Simulation summary

Calculations on the aqueous reaction HCl + In(NH2)2(NH3)(NHIn(NH2)2(NH3)) → InCl(NH2)2(NH3) + In(NH2)3(NH3) (undissociated molecules at 1 mol/L in pure water, no explicit solvent) with LC-ωPBE-D3(BJ)/SMD//B3LYP-D4 (remark: checked against only a few measurements) yield a G(products) − G(reactants) at 25 °C of -117.0 kJ mol⁻¹. Calculations on the aqueous reaction SiHF3 + NH2OH → SiF3(ONH2) + H2 (undissociated molecules at 1 mol/L in pure water, no explicit solvent) with ωB97M-V/SMD//B3LYP-D4 (remark: checked against only a few measurements) yield a G(products) − G(reactants) at 25 °C of -66.9 kJ mol⁻¹ and a change in electronic energy on reaction of -65.8 kJ mol⁻¹. With ωB97M-V/SMD//B3LYP-D4, we obtain for the aqueous-phase reaction between H2O and Al(OH)2(NH2)(H2O) forming NH3 and Al(OH)3(H2O) (un-ionized molecules at 1 M in pure water, without explicit solvation) (remark: checked against only a few measurements) a G(products) − G(reactants) at 25 °C of 25.0 kJ mol⁻¹ and a change in electronic energy on reaction of 41.6 kJ mol⁻¹. Calculations on the aqueous reaction HF + H12OSi6 (SMILES O[SiH]1[SiH2][SiH2][SiH2][SiH2][SiH2]1) → SiHF(OH)(SiH2SiH2SiH2SiH2SiH3) (un-ionized molecules at 1 M in pure water, without explicit solvation) with PBE0-D3(BJ)/SMD//B3LYP-D4 (remark: checked against only a few measurements; the continuum hydrates HF too weakly) yield a G(products) − G(reactants) at 25 °C of -89.5 kJ mol⁻¹. Calculations on the aqueous-phase reaction between H2O2 and Ge(OH)(GeH3)2(OGeH3) forming Ge(OH)(OOH)(GeH3)2 and GeH3(OH) (un-ionized molecules at 1 M in pure water, without explicit solvation) with DLPNO-CCSD(T)/CBS//B3LYP-D4 plus ωB97M-V/SMD solvation (remark: checked against only a few measurements) yield a G(products) − G(reactants) at 25 °C of 1.5 kJ mol⁻¹. With ωB97M-V/C-PCM//B3LYP-D4, we obtain for the aqueous-phase reaction H2O + Si(NH2)3(OSi(OH)3) → Si(OH)(NH2)3 + Si(OH)4 (un-ionized molecules at 1 M in pure water, without explicit solvation) (remark: checked against only a few measurements) a G(products) − G(reactants) at 25 °C of 5.4 kJ mol⁻¹. Calculations on the aqueous-phase reaction H2O + SiF3(SiH(SiH3)2) → SiF3(OH) + SiH2(SiH3)2 (un-ionized molecules at 1 M in pure water, without explicit solvation) with LC-ωPBE-D3(BJ)/SMD//B3LYP-D4 (remark: checked against only a few measurements) yield a G(products) − G(reactants) at 25 °C of -97.7 kJ mol⁻¹. With LC-ωPBE-D3(BJ)/SMD//B3LYP-D4, we obtain for the aqueous reaction H2O2 + H16GeO2Si9 (SMILES [OH][Ge]1([OH])[SiH]2[SiH2][SiH]3[SiH2][SiH]([SiH2]2)[SiH2][SiH]1[SiH2]3) → H2O + H16GeO3Si9 (SMILES [OH][Ge]1([OH])[O][SiH]2[SiH2][SiH]3[SiH2][SiH]([SiH2]2)[SiH2][SiH]1[SiH2]3) (un-ionized molecules at 1 M in pure water, without explicit solvation) (remark: checked against only a few measurements) a G(products) − G(reactants) at 25 °C of -424.7 kJ mol⁻¹. With PBE0-D3(BJ)/SMD//B3LYP-D4, we obtain for the aqueous reaction H2O2 + Si(OH)3(OSiH3) → H2O + Si(OH)2(OOH)(OSiH3) (undissociated molecules at 1 mol/L in pure water, no explicit solvent) (remark: checked against only a few measurements) a G(products) − G(reactants) at 25 °C of 26.4 kJ mol⁻¹. With ωB97M-V/SMD//B3LYP-D4, we obtain for the aqueous reaction HF + Si(OH)3(SiF3) → SiHF3 + SiF(OH)3 (undissociated molecules at 1 mol/L in pure water, no explicit solvent) (remark: checked against only a few measurements; the continuum hydrates HF too weakly) a G(products) − G(reactants) at 25 °C of -172.8 kJ mol⁻¹ and a change in electronic energy on reaction of -162.4 kJ mol⁻¹. Calculations on the process HF + ZrF3(OSi(OH)3) → Si(OH)4 + ZrF4 in the aqueous phase (un-ionized molecules at 1 M in pure water, without explicit solvation) with ωB97M-V/SMD//B3LYP-D4 (remark: checked against only a few measurements; the continuum hydrates HF too weakly) yield a G(products) − G(reactants) at 25 °C of -38.8 kJ mol⁻¹ and a change in electronic energy on reaction of -25.9 kJ mol⁻¹. Calculations on the aqueous-phase reaction between H2O and SiF(OH)(GeH3)2 forming SiF(OH)2(GeH3) and GeH4 (un-ionized molecules at 1 M in pure water, without explicit solvation) with r2SCAN-D4/SMD//B3LYP-D4 (remark: checked against only a few measurements) yield a G(products) − G(reactants) at 25 °C of -110.6 kJ mol⁻¹.